Computed values

[DFT-LDA] nonpolar Pbcn phase of HfO2 with 3.12% cation-site Al and 1.56% anion-site H substitution, stress-free, one quasi-random Hf31AlO63H cell (remark: not checked against measurements): energy relative to the polar Pca21 phase = 117.0 meV per formula unit